DFT results

formula	symmetry	system	theory	remark	result
MgZn2O3 (magnesium zinc oxide)	P3m1	lattice parameters set to CdZn2O3 values	r²SCAN	-	harmonic mean of the directional hole effective masses 0.870 m0
SnGeSeTe	R3m	-	GGA-PBEsol	doubtful	harmonic mean of the directional hole effective masses 0.189 m0
intermetallic CsAu	Pm-3m	[111] axis strained uniaxially by -0.75%	GGA-PBE	-	harmonic mean of the directional hole effective masses 0.219 m0; strain energy per atom 0.212 meV per atom; longitudinal stress in uniaxial tension (+) or compression (−) -0.125 GPa
PbSe (lead selenide)	-	sheet, -1% in-plane uniaxial strain perpendicular to the shortest lattice vector	rVV10	-	harmonic mean of the directional hole effective masses 0.132 m0; strain energy per atom 0.578 meV per atom; uniaxial stress (tension positive) -0.326 N/m
ZnSiO3	Cm	+2% biaxial strain in (001), no Poisson relaxation	GGA-PBEsol	doubtful	harmonic mean of the directional hole effective masses 1.445 m0
Cs2HfBr3I3	R3m	-	WC	-	harmonic mean of the directional hole effective masses 0.777 m0
Fe3AlO6 (iron aluminum oxide)	R3	[0001] axis strained uniaxially by +1.6%	GGA-PBE	-	harmonic mean of the directional hole effective masses 1.306 m0; largest single-site spin moment (m_max) 3.770 Bohr magnetons; strain energy per atom 1.681 meV per atom; longitudinal stress in uniaxial tension (+) or compression (−) 3.678 GPa
β-Si3N4	P63/m	[1-100] axis strained uniaxially by +3.6%	GGA-PBEsol	-	harmonic mean of the directional hole effective masses 1.019 m0; strain energy per atom 13.12 meV per atom; longitudinal stress in uniaxial tension (+) or compression (−) 11.31 GPa
anhydrite (CaSO4)	-	+1% biaxial strain in (100), no Poisson relaxation	optB88-vdW	-	harmonic mean of the directional hole effective masses 3.211 m0; strain energy per atom 1.521 meV per atom; mean in-plane normal stress in the tension-positive convention 1.823 GPa
MgHgSe2 (magnesium mercury selenide)	Pm	under biaxial strain of -0.5% in the (001) plane	LDA	-	harmonic mean of the directional hole effective masses 0.203 m0
AlB3N4	Pmm2	under 8 GPa	GFN1-xTB (tight binding)	doubtful	harmonic mean of the directional hole effective masses 1.327 m0
orthorhombic SnSrO3	Pnma	[010] axis strained uniaxially by +1%	revPBE+D3(BJ)	-	harmonic mean of the directional hole effective masses 2.217 m0
AlBNAs	P-6m2	-	PBE+D3(BJ)	doubtful	harmonic mean of the directional hole effective masses 0.222 m0
TiSi2O6	C2	-	GGA-PBE	-	harmonic mean of the directional hole effective masses 2.748 m0
MgGeTi2O6	R3	under biaxial strain of +3% in the (11-20) plane	GLLB-SC	-	harmonic mean of the directional hole effective masses 3.337 m0
MgSnSeTe	P3m1	-	PW91	-	harmonic mean of the directional hole effective masses 0.217 m0
SrCaO2 (strontium calcium oxide)	R-3m	[0001] axis strained uniaxially by +1.2%	GGA-PBE	-	harmonic mean of the directional hole effective masses 0.857 m0; strain energy per atom 1.135 meV per atom; longitudinal stress in uniaxial tension (+) or compression (−) 1.917 GPa
ScZnInO4	R3m	+2.25% biaxial strain in the (11-20) plane	GGA-PBEsol	-	harmonic mean of the directional hole effective masses 1.753 m0; strain energy per atom 7.965 meV per atom; mean in-plane normal stress in the tension-positive convention 4.699 GPa
GaAlP2 (gallium aluminum phosphide)	R3m	-	GLLB-SC	-	harmonic mean of the directional hole effective masses 0.299 m0
GeSi7C8	P3m1	-	GFN1-xTB (tight binding)	-	harmonic mean of the directional hole effective masses 0.987 m0
LiHNb2O6	R3	-	TPSS	-	harmonic mean of the directional hole effective masses 1.716 m0
Li2BaTa2O7 (lithium barium tantalum oxide)	I4/mmm	ε = +1.5% along [110], all other strain components zero	r²SCAN	doubtful	harmonic mean of the directional hole effective masses 1.452 m0
Sc3Y2Al3N8 (scandium yttrium aluminum nitride)	Cm	under biaxial strain of -2.4% in the (010) plane	GLLB-SC	-	harmonic mean of the directional hole effective masses 0.623 m0
MoWS2Te2	Cm	-	LDA	-	harmonic mean of the directional hole effective masses 1.536 m0